rev-vdW-DF2 gives the (110) face of niobium with one magnesium atom incorporated substitutionally in its first atomic layer a height of Mg above the clean surface's top atoms of 0.41 Å, a displacement of Mg from the lattice site of 0.41 Å, a distance from Mg to the nearest Nb of 3.02 Å, a Bader charge of Mg of 1.13 e and a largest displacement of a host atom of 0.16 Å. rev-vdW-DF2 gives Mg in place of one Nb atom 1.2 Å below the Si-terminated NbSi2(10-12) surface a height of Mg above the clean surface's top atoms of -0.50 Å, a displacement of Mg from the lattice site of 0.73 Å, a distance from Mg to the nearest Si of 2.76 Å, a distance from Mg to the nearest Nb of 3.23 Å, a Bader charge of Mg of 1.43 e and a largest displacement of a host atom of 0.63 Å. rev-vdW-DF2 gives Mg substituting for one Ta atom at a depth of 4.2 Å in Si-terminated TaSi2(10-12) a height of Mg above the clean surface's top atoms of -4.10 Å, a displacement of Mg from the lattice site of 0.06 Å, a distance from Mg to the nearest Si of 2.64 Å, a distance from Mg to the nearest Ta of 3.15 Å, a Bader charge of Mg of 1.54 e and a largest displacement of a host atom of 0.14 Å. rev-vdW-DF2 gives Mg substituting for one Al atom at a depth of 4.7 Å in Al-terminated θ-CuAl2(001) a height of Mg above the clean surface's top atoms of -4.68 Å, a displacement of Mg from the lattice site of 0.08 Å, a distance from Mg to the nearest Cu of 2.63 Å, a distance from Mg to the nearest Al of 2.86 Å, a Bader charge of Mg of 1.47 e and a largest displacement of a host atom of 0.23 Å. rev-vdW-DF2 predicts that Mg in place of one Co atom 3.0 Å below the Co/Si-terminated CoSi(100) surface has a height of Mg above the clean surface's top atoms of -2.85 Å, a displacement of Mg from the lattice site of 0.22 Å, a distance from Mg to the nearest Si of 2.49 Å, a distance from Mg to the nearest Co of 2.53 Å, a Bader charge of Mg of 1.51 e and a largest displacement of a host atom of 0.40 Å. rev-vdW-DF2 predicts that the (100) face of molybdenum with one magnesium atom incorporated substitutionally in its first atomic layer has a height of Mg above the clean surface's top atoms of 0.45 Å, a displacement of Mg from the lattice site of 0.53 Å, a distance from Mg to the nearest Mo of 2.90 Å, a Bader charge of Mg of 1.21 e and a largest displacement of a host atom of 0.18 Å. rev-vdW-DF2 gives the (111) face of aluminum with one magnesium atom incorporated substitutionally in its first atomic layer a height of Mg above the clean surface's top atoms of 0.33 Å, a displacement of Mg from the lattice site of 0.33 Å, a distance from Mg to the nearest Al of 2.89 Å, a Bader charge of Mg of 1.33 e and a largest displacement of a host atom of 0.04 Å.